DFT results

Task: estimate the r2SCAN meta-GGA result for Sc4HfGa5 in P4/mmm.
Answer: Sc 3d contribution to N(E_F) in states per eV per Sc atom 0.84, Hf 5d contribution to N(E_F) in states per eV per Hf atom 0.86, Ga 4s contribution to N(E_F) in states per eV per Ga atom 0.032 and Ga 4p contribution to N(E_F) in states per eV per Ga atom 0.23

Task: estimate the r2SCAN meta-GGA result for Zr2CoNi in P-1.
Answer: magnitude of C_Q(Ni) 12.9 MHz and highest nuclear quadrupole resonance frequency of nickel 6.82 MHz